Simulation summary

crystal; case; theory; remark; E_m (10 Å, from lowest-energy site) [eV]
additional molybdenum atom in the amorphous Y2Si2O7 matrix; q = +2, cell-to-cell mean; DD-PBE0 on r2SCAN geometries; "not checked against measurements; a learned potential made the glass; a lower path may be missing"; 3.36
an extra Ir atom in amorphous Hf2Si2O5N2; charge 0, mean over cells; DD-PBE0 on r2SCAN geometries; "not checked against measurements; a learned potential made the glass"; 3.21
an extra Ni atom in amorphous MgSiO3; charge +1, mean over cells; r2SCAN+rVV10 on r2SCAN geometries; "not checked against measurements; a learned potential made the glass"; 1.93
additional germanium atom in the amorphous Ta2O5 matrix; q = +4, cell-to-cell mean; HSE06 on r2SCAN geometries; "not checked against measurements; a learned potential made the glass; a lower path may be missing"; 2.88
one extra Sc atom in amorphous SiC:H containing 42% H; q = +1, cell-to-cell mean; DFT-r2SCAN; "not checked against measurements; the glass is a bond-switching model; a lower path may be missing"; 3.09
single Rh atom inserted into an amorphous SiCN:H network with 21 at.% H; q = 0, cell-to-cell mean; DFT-r2SCAN; "not checked against measurements; the glass is a bond-switching model; the guest binds to a flaw of the glass in some cells; a saddle is unconfirmed"; 2.80
additional platinum atom in the amorphous Si2N2O matrix; q = 0, cell-to-cell mean; HSE06 on r2SCAN geometries; "not checked against measurements; a learned potential made the glass; the guest binds to a flaw of the glass in some cells"; 3.03
a-SiOₓ with x = 1.5 and one extra Ir atom; q = 0, cell-to-cell mean; r2SCAN+rVV10 on r2SCAN geometries; "not checked against measurements; the glass is a bond-switching model; may be too low, as a lower state was found"; 3.50
additional silver atom in the amorphous In2O3 matrix; q = +2, cell-to-cell mean; PBEsol on r2SCAN geometries; "not checked against measurements; a learned potential made the glass; charge or spin leaves the guest in some cells"; 2.50
additional nickel atom in the amorphous Hf2Si2O5N2 matrix; q = +1, cell-to-cell mean; HSE06 on r2SCAN geometries; "not checked against measurements; a learned potential made the glass"; 1.88
additional cobalt atom in the amorphous Y2O3 matrix; q = 0, cell-to-cell mean; HSE06 on r2SCAN geometries; "not checked against measurements; a learned potential made the glass"; 2.51
an extra Sb atom in amorphous SiBCN with 8% H; charge 0, mean over cells; DD-PBE0 on r2SCAN geometries; "not checked against measurements; the glass is a bond-switching model; charge or spin leaves the guest in some cells; the guest binds to a flaw of the glass in some cells; may be too low, as a lower state was found"; 2.56
an extra Mg atom in amorphous La2O3; charge +2, mean over cells; DFT-r2SCAN; "not checked against measurements; a learned potential made the glass; may be too low, as a lower state was found; a lower path may be missing"; 3.12
additional titanium atom in the amorphous HfAl2O5 matrix; q = +4, cell-to-cell mean; DD-PBE0 on r2SCAN geometries; "not checked against measurements; a learned potential made the glass; a lower path may be missing"; 5.08
an extra Ag atom in amorphous Si4O5N2; charge 0, mean over cells; DD-PBE0 on r2SCAN geometries; "not checked against measurements; a learned potential made the glass; charge or spin leaves the guest in some cells"; 1.91
additional nickel atom in the amorphous GeSe matrix; q = 0, cell-to-cell mean; r2SCAN+rVV10 on r2SCAN geometries; "not checked against measurements; a learned potential made the glass"; 1.33
interstitial titanium impurity in amorphous hydrogenated silicon-rich nitride (SiN:H, 13% H); q = +1, cell-to-cell mean; DD-PBE0 on r2SCAN geometries; "not checked against measurements; the glass is a bond-switching model"; 3.05
additional iridium atom in the amorphous Na2Si2O5 matrix; q = +2, cell-to-cell mean; PBEsol on r2SCAN geometries; "not checked against measurements; a learned potential made the glass; a lower path may be missing"; 3.28
additional magnesium atom in the amorphous Ta3N5 matrix; q = +2, cell-to-cell mean; r2SCAN+rVV10 on r2SCAN geometries; "not checked against measurements; a learned potential made the glass"; 3.32
an extra In atom in amorphous Zr2Al2O7; charge +3, mean over cells; DFT-r2SCAN; "not checked against measurements; a learned potential made the glass; a lower path may be missing"; 4.01
additional titanium atom in the amorphous Ga2O3 matrix; q = +4, cell-to-cell mean; DFT-r2SCAN; "not checked against measurements; a learned potential made the glass; a lower path may be missing"; 5.12
single Ir atom inserted into an amorphous SiCN:H network with 21 at.% H; q = 0, cell-to-cell mean; DFT-r2SCAN; "not checked against measurements; the glass is a bond-switching model; charge or spin leaves the guest in some cells; the guest binds to a flaw of the glass in some cells; the glass settles at the lowest site, which raises the barrier; a lower path may be missing"; 5.21
an extra Rh atom in amorphous SrTiO3; charge +1, mean over cells; HSE06 on r2SCAN geometries; "not checked against measurements; a learned potential made the glass"; 2.56
extra Al atom in low-density amorphous SiO2; q = 0, cell-to-cell mean; DFT-r2SCAN; "not checked against measurements; the glass is a bond-switching model; a saddle is unconfirmed"; 1.98